Q: What does DFT (r2SCAN) give for the hcp Ru(0001) / C40 NbSi2(0001) junction (bottom-to-top order, commensurate at 3:1 surface unit cells, ≤1.2% strain, close-packed directions aligned) (remark: this method missed its lab check; an idealized interface; a lower structure may exist)?
A: The Ru/NbSi2 work of adhesion, Ru lower and NbSi2 upper is 5.06 J/m2.

Q: What does ωB97M-V//ωB97X-D3(BJ) give for the gas-phase dissociation thiophene⁺ → C4H3S⁺ (SMILES [c]1ccsc1) + H (remark: not checked against measurements; a ground state's spin is unsure)?
A: The dissociation energy at 0 K is 4.81 eV.

Task: estimate the r2SCAN with half a core hole result for an O atom (neighbours Zn at 1.79 Å (which has 3 O), In at 2.06 Å (5 O), In at 2.06 Å (5 O); 3.19 Å from the defect) at an O vacancy (charge +2; the missing O was bonded to 2 In, 1 Ga and 1 Zn; nearest metals In at 2.1 Å, In at 2.3 Å, Ga at 2.4 Å, Zn at 2.9 Å and Ga at 3.3 Å) in amorphous phase of In-Ga-Zn-O with 3:1:2 cation stoichiometry (1 eV smearing, energy calibration from the experimental ZnO peak position) (remark: such values missed their lab check; a learned potential made the glass; includes a lasting rearrangement of the glass).
Answer: onset energy of the oxygen K-edge NEXAFS spectrum at the 0.25 Mb level 531.53 eV, center of gravity of the O K-edge absorption from 528 to 548 eV 538.71 eV, energy of the 1st of 3 peaks in the oxygen K-edge X-ray absorption spectrum 533.5 eV, O K-edge photoabsorption peak location (no. 2 of 3) 534.9 eV and oxygen K-edge NEXAFS peak position (3rd peak out of 3) 540.7 eV

Task: estimate the RPBE result for F migration by the interstitial mechanism in Cu (Fm-3m) (path: the lowest for long-range travel) (remark: the same calculation in PBEsol missed its lab check).
Answer: migration volume (positive if pressure raises the barrier) 0.2 Å3, rate of change of the diffusion barrier with equibiaxial tensile strain in the (111) plane, lowest value over orientations -63 meV/%, dE_m/dε for in-plane biaxial strain, (111) plane (ε > 0 in tension, max. over orientations) 19 meV/% and slope of the hopping barrier versus tensile strain for uniaxial loading along [100] 0 meV/%

Task: estimate the DD-RSH-CAM result for As on Hf's site in HfSiO4 (I41/amd) (remark: a charge may not be stable; this method missed its lab check).
Answer: E(+/0) - E_VBM 3.02 eV, E_CBM - E(+/0) 5.85 eV, E(0/-) - E_VBM 3.09 eV and E_CBM - E(0/-) 5.78 eV

Q: What does scalar-relativistic Hartree-Fock give for an isolated system of one neutral lithium atom and one neutral krypton atom (lowest electronic state found, relative to the separated-atom limit) (remark: not checked against measurements)?
A: The pair interaction energy at an interatomic distance of 0.35 Å is 680.5 eV, the pair interaction energy at an interatomic distance of 0.4 Å is 504.3 eV, the pair interaction energy at an interatomic distance of 0.45 Å is 376.5 eV, the pair interaction energy at an interatomic distance of 0.5 Å is 283.2 eV, the pair interaction energy at an interatomic distance of 0.6 Å is 167.1 eV and the pair interaction energy at an interatomic distance of 0.7 Å is 105.5 eV.

Q: What does DFT (r2SCAN) give for silicon replacing arsenic in cubic boron monoarsenide (net charge -1 e)?
A: The on-site IFC of Si (isotropic) is 20.0 eV/Å².

Q: What does detailed balance with unit sticking on rev-vdW-DF2 give for Al/Ir-terminated IrAl(110) with adsorbed CH3 (remark: this method missed its lab check on binding energies)?
A: The desorption rate constant at 200 °C, log10(k/s⁻¹) is -4.9, the desorption rate constant at 300 °C, log10(k/s⁻¹) is -1.4 and the desorption rate constant at 400 °C, log10(k/s⁻¹) is 1.1.

Task: estimate the HSE06 ΔSCF on r2SCAN geometries result for an O atom (neighbours Zn at 1.96 Å (which has 5 O), Zn at 2.05 Å (4 O), In at 2.16 Å (6 O), In at 2.24 Å (5 O)) in amorphous In-Ga-Zn oxide (In:Ga:Zn = 5:1:6) (defect-free, quenched sample 1) (remark: not checked against measurements; a learned potential made the glass).
Answer: core-electron binding energy shift ΔCEBE of O 1s from the O mean in the defect-free film -0.19 eV

Task: estimate the DFT (r2SCAN) result for gallium mononitride (P63mc) (B4 structure, shear plane (0001), shear direction [1-100], other stresses relaxed to a constant 2 GPa hydrostatic tension, stress and strain as increments from the hydrostatic state).
Answer: true shear stress at a shear strain of 35.9% 20.9 GPa

Task: estimate the ωB97M-V/SMD//B3LYP-D4 with no outer waters result for Ga(NH3)4(H2O)2³⁺ (aq) (geometry: octahedral, multiplicity: 1).
Answer: E(HOMO) -12.069 eV, LUMO energy (may be a diffuse state) 0.204 eV, ΔG_solv (implicit solvent) -1860.0 kJ/mol and molecular dipole moment referenced to the center of mass 0.04 D

Task: estimate the HSE06 ΔSCF on r2SCAN geometries result for the vacancy–vacancy complex (V_{Y}–V_{O}) in cubic yttrium(III) oxide (Ia-3) (charge -1, on the Y site with 6 O at 2.25 to 2.33 Å, atom: Y with 5 O at 2.14 to 2.28 Å, 2.5 Å from the defect) (remark: such values missed their lab check, which had only other elements).
Answer: Y 3d BE shift referenced to the same crystallographic site in the pristine host 0.23 eV and ΔE_B(Y 3d) relative to the perfect-crystal Y site average 0.21 eV